Calculated properties

La5Lu3Si8O28 in P1 | AM05 (remark: doubtful: it includes the strain energy of another functional's geometry) | excess enthalpy over a mechanical mixture of P43212 Lu<sub>2</sub>Si<sub>2</sub>O<sub>7</sub> and P43212 La<sub>2</sub>Si<sub>2</sub>O<sub>7</sub>: 17.89 meV/atom